| crystal | system | functional | remark | result |
|---|---|---|---|---|
| silanol-terminated SiO2 (α-cristobalite, (101) face) with 4.9 single ≡Si–OH sites per nm² | Al atom (bonded to 3 F, and to O of the surface) of intact adsorbed AlF3, coverage 0.61 per nm² | r²SCAN+rVV10 | - | min. Al-F bond distance 1.64 Å; max. Al-F bond distance 1.67 Å; distance from adsorbate Al to the bonded surface O atom 1.88 Å; perpendicular height above the outermost heavy atom of the adsorbate-free substrate 1.6 Å |
| F-terminated amorphous Al2O3 (7.2 F nm⁻²) | surface Al atom (bonded to 2 F and 2 O, and to C of the adsorbate; 1.0 Å below the adsorbate-free surface's top heavy atom) beside intact adsorbed InMe3, coverage 0.90 per nm² | r²SCAN+rVV10 | one small patch, and a learned potential made the glass; the surface is metastable, as it has a lower form; at best metastable, as a reacted form is lower; a bond of the surface opens | min. Al-F bond distance 1.75 Å; max. Al-F bond distance 1.94 Å; min. Al-O bond distance 1.76 Å; max. Al-O bond distance 1.91 Å; Al–C bond length to the adsorbate 2.03 Å |